Calculated properties

MnFe2O4 (Pm, #6) | r2SCAN+U | modulus of rigidity 66 GPa | elastic modulus 175 GPa
BaSc2Sn3 (P6/mmm, #191) | r2SCAN | volume per atom 29 Å³ per atom